At the Stillinger-Weber (force field) level, a 2D form of ordered WSe0.5Te1.5 (+1.5% uniaxial strain in its plane, at right angles to a shortest lattice vector) shows a lowest optical phonon at the zone centre (negative if imaginary) of 90.84 cm⁻¹.

At the MACE-MPA-0 (machine-learned potential) level, rock-salt HfC in Fm-3m (-3% uniaxial strain along [001], other dimensions held) shows a lowest optical phonon at the zone centre (negative if imaginary) of 390.8 cm⁻¹.